Within DFT (PBEsol), a sheet of TiS2 is found to have a mean 2D Young's modulus of 85.09 N/m. A sheet of HfSSe was studied in DFT-LDA, where its mean 2D Young's modulus equals 76.78 N/m. Within PW91, a sheet of PbO2 is found to have a mean 2D Young's modulus of 75.48 N/m. Within DFT (PBEsol), a sheet of CdI2 is found to have a mean 2D Young's modulus of 24.75 N/m. A sheet of Ge2Sb2S5 was studied in DFT-LDA, where its mean 2D Young's modulus equals 151.3 N/m. Within DFT (PBE), a sheet of Bi2SeTe2 is found to have a mean 2D Young's modulus of 55.45 N/m. A sheet of GaSe was studied in PET-OMAD-S (machine-learned potential), where its mean 2D Young's modulus equals 65.39 N/m. A sheet of PbI2 was studied in PET-OMAD-S (machine-learned potential), where its mean 2D Young's modulus equals 10.28 N/m. A sheet of ordered CdS0.5Se0.5 was studied in MACE-MPA-0 (machine-learned potential), where its mean 2D Young's modulus equals 50.90 N/m. Within DFT (PBE), a sheet of InSbSeTe2 is found to have a mean 2D Young's modulus of 51.19 N/m. A sheet of PbBr2 was studied in DFT-LDA, where its mean 2D Young's modulus equals 14.18 N/m. Within rev-vdW-DF2, a sheet of WS2 is found to have a mean 2D Young's modulus of 145.5 N/m. A sheet of As was studied in DFT-LDA, where its mean 2D Young's modulus equals 56.79 N/m. Within PBEsol+SOC, a sheet of GaTe is found to have a mean 2D Young's modulus of 57.81 N/m. Within DFT (PBE), a sheet of ordered In0.5Ga0.5S is found to have a mean 2D Young's modulus of 62.13 N/m. Within MACE-MPA-0 (machine-learned potential), a sheet of MnBr2 (remark: not the ground state) is found to have a mean 2D Young's modulus of 25.37 N/m.